Simulation summary

N in an interstitial position (N_{i}) in Ni2Al3 (P-3m1) (N2 partial pressure of 1 bar, provided no compound precipitates) was studied in RPBE on rescaled r²SCAN geometries (remark: not checked against measurements; the lowest interstitial has a host atom off its site, which may take a high barrier to reach; in the undisturbed crystal it would dissolve less, bind to vacancies more strongly and perhaps move faster), where its log₁₀ c_eq (dissolved N atoms per host atom, T = 100 °C) equals -17.8, its log₁₀ c_eq (dissolved N atoms per host atom, T = 400 °C) equals -11.5 and its log₁₀ c_eq (dissolved N atoms per host atom, T = 800 °C) equals -8.6.